DFT results

AM05 gives Al substituting for Ni (site 2 of 5) in Mn2CoPtNi8 in P2/m (12.5% Al) a density of states within about 0.4 eV of the Fermi energy of 1.247 states/eV per atom, a spin polarization near the Fermi level of -12.68 %, a total magnetic moment per cell of 10.89 Bohr magnetons and a maximum spin magnetic moment on a single atom of 3.158 Bohr magnetons. BEEF-vdW gives tetragonal Cu₃AsSe₄ in I4̄2m a density of states within about 0.4 eV of the Fermi energy of 0.386 states/eV per atom. r²SCAN gives tetragonal Ag₄PtCu₄ in I4/mmm a density of states within about 0.4 eV of the Fermi energy of 0.266 states/eV per atom. r²SCAN+SOC predicts that cubic Sn₃Au₄ in I4̄3d has a density of states within about 0.4 eV of the Fermi energy of 0.355 states/eV per atom. vdW-DF3-opt2 gives N-site S in cubic In₂Y₆NO in Fm3̄m (25% S doping) a density of states within about 0.4 eV of the Fermi energy of 0.511 states/eV per atom. r²SCAN+D3(BJ)-ATM gives a neutral Zn vacancy defect in tetragonal ZnRh₃ in I4/mmm (supercell of 32 atoms) a density of states within about 0.4 eV of the Fermi energy of 0.888 states/eV per atom. vdW-DF-C09 predicts that monoclinic CoMo₆Ti in C2/m has a density of states within about 0.4 eV of the Fermi energy of 0.953 states/eV per atom, a spin polarization near the Fermi level of -4.08 % and a maximum spin magnetic moment on a single atom of 1.280 Bohr magnetons. r²SCAN gives a neutral N vacancy (site 2 of 2) in Hf5TiC2N4 in P-3m1 (36-atom cell) a density of states within about 0.4 eV of the Fermi energy of 0.262 states/eV per atom.